First-principles data

r2SCAN gives CaP2Ru2 in I4/mmm an interband ε2 (3 eV) of 12 and an interband ε2 (5 eV) of 11.

r2SCAN gives RhAu3Zn7 in Cmcm a states at the Fermi level of 0.28 per eV per atom.

r2SCAN gives In3Pd2Sc3 in P-62m a reflectance (450 nm) of 46 %, a reflectance (550 nm) of 55 %, a reflectance (633 nm) of 59 % and a reflectance (650 nm) of 59 %.

r²SCAN+rVV10 shifted to the HSE06 gap predicts that C26H30O10 in P-1 has a refractive index at 589 nm (at 42° from a) of 1.56, a refractive index at 589 nm (at 30° from c) of 1.80 and a refractive index at 589 nm (at 28° from b) of 2.07.

r2SCAN gives Cu5Ga3 in Cmcm a reflectance (450 nm) of 66 %, a reflectance (550 nm) of 70 %, a reflectance (633 nm) of 70 % and a reflectance (650 nm) of 70 %.

r²SCAN+rVV10 predicts that NpO2I in P21/m has an electron mass within layers of 3.4 m_e, an electron density of states mass of 8.4 m_e, an effective density of conduction states at 300 K of 6.1e+20 per cm³, a distance to the next conduction band of its spin of 0.00 eV, a hole mass of 1.3 m_e and a hole mass within layers of 0.87 m_e.

r2SCAN predicts that Au8InSb2 in P-1 has a mean Bader basin volume (Au) of 20.8 Å³, a mean Bader basin volume (In) of 21.0 Å³ and a mean Bader basin volume (Sb) of 21.4 Å³.

r2SCAN gives AgAu2YZn2 in P-3m1 a mean Bader charge (Y) of 1.85 e, a mean Bader charge (Ag) of -0.11 e, a mean Bader charge (Au) of -1.17 e and a mean Bader charge (Zn) of 0.30 e.

r²SCAN+rVV10 predicts that K3La3S8Ti in R-3m has a mean electron effective mass of 1.80 m_e.

r2SCAN predicts that CrMoRh6 in P4/mmm has a bulk modulus of 262 GPa.

r²SCAN shifted to the HSE06 gap + SOC predicts that AcNaPo2 in R-3m has a refractive index at 589 nm (across c) of 4.06 and a refractive index at 589 nm (along c) of 3.22.

r2SCAN predicts that LaPt4Y2 in Immm has a nearest neighbours (Pt–Pt) of 2.64 Å, a nearest neighbours (Y–Pt) of 2.86 Å and a nearest neighbours (La–Pt) of 3.18 Å.